When Rb2SnTeS2 (C2/m) is calculated with r²SCAN+rVV10, the calculated Eg is 2.0 eV. We ran HSE06 hybrid DFT on LuPSe4 (P-1) and found that its calculated Eg is 1.9 eV. When CaSn2Sb2 (Cmcm) is calculated with HSE06 hybrid DFT, the calculated Eg is 0.0 eV. We ran HSE06 hybrid DFT on Pb2GeI6 (R-3m) and found that its calculated Eg is 2.4 eV. When CuSbSe (P213) is calculated with r2SCAN meta-GGA, the calculated Eg is 0.0 eV. When Rb3Sc2CrTe6 (C2/m) is calculated with HSE06 hybrid DFT, the calculated Eg is 1.1 eV. We ran HSE06 hybrid DFT on Rb2K3TeO6 (C2/m) and found that its calculated Eg is 0.7 eV. When C16H22N8O (C2) is calculated with HSE06 hybrid DFT, the calculated Eg is 4.1 eV. We ran HSE06 hybrid DFT on SrPd4SnP2 (P4/mmm) and found that its calculated Eg is 0.0 eV. When C14H8CuN6O2 (P-1) is calculated with HSE06 hybrid DFT, the calculated Eg is 2.6 eV. When Pt4AuZn5 (P4/mmm) is calculated with r2SCAN meta-GGA, the calculated Eg is 0.0 eV. We ran HSE06 hybrid DFT on Cs4Pm3TbSe8 (R-3m) (remark: 4f levels left out) and found that its calculated Eg is 2.5 eV. We ran r2SCAN meta-GGA on RbMnBeAs2 (I-4m2) and found that its calculated Eg is 0.0 eV. We ran HSE06 hybrid DFT on HgGe2S4 (I4/m) and found that its calculated Eg is 2.0 eV. We ran r2SCAN meta-GGA on Ni4Pd3Pt2 (C2/m) and found that its calculated Eg is 0.0 eV. We ran r2SCAN meta-GGA on Mg2ScCr3Se8 (R-3m) and found that its calculated Eg is 1.4 eV.